First-principles data

At the r²SCAN+rVV10 level, Sr5P4 (space group Cmce) shows a phonon free energy at 50 K of 28 meV per atom, a phonon free energy at 100 K of 24 meV per atom, a phonon free energy at 200 K of 3 meV per atom, a phonon free energy at 298 K of -28 meV per atom, a phonon free energy at 600 K of -169 meV per atom and a phonon free energy at 1000 K of -414 meV per atom.
According to r2SCAN meta-GGA, TiW (space group P21/m) has a phonon free energy at 50 K of 32 meV per atom, a phonon free energy at 100 K of 29 meV per atom, a phonon free energy at 200 K of 11 meV per atom, a phonon free energy at 298 K of -17 meV per atom, a phonon free energy at 600 K of -147 meV per atom and a phonon free energy at 1000 K of -378 meV per atom.
According to r²SCAN+rVV10, Ba3AlP3 (space group Cmce) has a phonon free energy at 50 K of 30 meV per atom, a phonon free energy at 100 K of 25 meV per atom, a phonon free energy at 200 K of 3 meV per atom, a phonon free energy at 298 K of -30 meV per atom, a phonon free energy at 600 K of -174 meV per atom and a phonon free energy at 1000 K of -423 meV per atom.
According to r2SCAN meta-GGA, low-temperature monoclinic BaBiO3 (space group P21/c) has a phonon free energy at 50 K of 41 meV per atom, a phonon free energy at 100 K of 37 meV per atom, a phonon free energy at 200 K of 20 meV per atom, a phonon free energy at 298 K of -7 meV per atom, a phonon free energy at 600 K of -131 meV per atom and a phonon free energy at 1000 K of -353 meV per atom.
According to r²SCAN+U, Fe2SiO4 (space group R-3) has a phonon free energy at 50 K of 76 meV per atom, a phonon free energy at 100 K of 75 meV per atom, a phonon free energy at 200 K of 68 meV per atom, a phonon free energy at 298 K of 55 meV per atom, a phonon free energy at 600 K of -21 meV per atom and a phonon free energy at 1000 K of -176 meV per atom.
According to r2SCAN meta-GGA, Sr7H12Br2 (space group P-6) has a phonon free energy at 50 K of 95 meV per atom, a phonon free energy at 100 K of 92 meV per atom, a phonon free energy at 200 K of 81 meV per atom, a phonon free energy at 298 K of 63 meV per atom, a phonon free energy at 600 K of -19 meV per atom and a phonon free energy at 1000 K of -179 meV per atom.
At the r2SCAN meta-GGA level, KAu(IO3)4 (space group C2) shows a phonon free energy at 50 K of 61 meV per atom, a phonon free energy at 100 K of 58 meV per atom, a phonon free energy at 200 K of 43 meV per atom, a phonon free energy at 298 K of 20 meV per atom, a phonon free energy at 600 K of -85 meV per atom and a phonon free energy at 1000 K of -281 meV per atom.
At the r²SCAN+U level, Hf2MoO6 (space group P-1) shows a phonon free energy at 50 K of 70 meV per atom, a phonon free energy at 100 K of 68 meV per atom, a phonon free energy at 200 K of 61 meV per atom, a phonon free energy at 298 K of 46 meV per atom, a phonon free energy at 600 K of -35 meV per atom and a phonon free energy at 1000 K of -197 meV per atom.
At the r2SCAN meta-GGA level, antifluorite Mg2Sn shows a phonon free energy at 50 K of 30 meV per atom, a phonon free energy at 100 K of 27 meV per atom, a phonon free energy at 200 K of 8 meV per atom, a phonon free energy at 298 K of -22 meV per atom, a phonon free energy at 600 K of -156 meV per atom and a phonon free energy at 1000 K of -393 meV per atom.
At the r²SCAN+U level, MnGeTeO6 (space group P312) shows a phonon free energy at 50 K of 75 meV per atom, a phonon free energy at 100 K of 74 meV per atom, a phonon free energy at 200 K of 67 meV per atom, a phonon free energy at 298 K of 53 meV per atom, a phonon free energy at 600 K of -23 meV per atom and a phonon free energy at 1000 K of -179 meV per atom.
At the r²SCAN+U level, K2UF6 (space group P-62m) shows a phonon free energy at 50 K of 41 meV per atom, a phonon free energy at 100 K of 38 meV per atom, a phonon free energy at 200 K of 24 meV per atom, a phonon free energy at 298 K of -1 meV per atom, a phonon free energy at 600 K of -117 meV per atom and a phonon free energy at 1000 K of -330 meV per atom.
At the r2SCAN meta-GGA level, CaIr2P2 (space group P3221) shows a phonon free energy at 50 K of 43 meV per atom, a phonon free energy at 100 K of 40 meV per atom, a phonon free energy at 200 K of 25 meV per atom, a phonon free energy at 298 K of 0.0 meV per atom, a phonon free energy at 600 K of -117 meV per atom and a phonon free energy at 1000 K of -329 meV per atom.
At the r2SCAN meta-GGA level, Ca3GeN3 (space group R-3) shows a phonon free energy at 50 K of 58 meV per atom, a phonon free energy at 100 K of 57 meV per atom, a phonon free energy at 200 K of 47 meV per atom, a phonon free energy at 298 K of 30 meV per atom, a phonon free energy at 600 K of -61 meV per atom and a phonon free energy at 1000 K of -239 meV per atom.
At the r2SCAN meta-GGA level, rock-salt ScS (space group Fm-3m) shows a phonon free energy at 50 K of 41 meV per atom, a phonon free energy at 100 K of 39 meV per atom, a phonon free energy at 200 K of 26 meV per atom, a phonon free energy at 298 K of 3 meV per atom, a phonon free energy at 600 K of -109 meV per atom and a phonon free energy at 1000 K of -316 meV per atom.
According to r2SCAN meta-GGA, SrPbGeO4 (space group P212121) has a phonon free energy at 50 K of 56 meV per atom, a phonon free energy at 100 K of 53 meV per atom, a phonon free energy at 200 K of 39 meV per atom, a phonon free energy at 298 K of 16 meV per atom, a phonon free energy at 600 K of -92 meV per atom and a phonon free energy at 1000 K of -291 meV per atom.
At the r²SCAN+U level, Mg7NiO8 (space group P4/mmm) shows a phonon free energy at 50 K of 73 meV per atom, a phonon free energy at 100 K of 72 meV per atom, a phonon free energy at 200 K of 68 meV per atom, a phonon free energy at 298 K of 57 meV per atom, a phonon free energy at 600 K of -12 meV per atom and a phonon free energy at 1000 K of -159 meV per atom.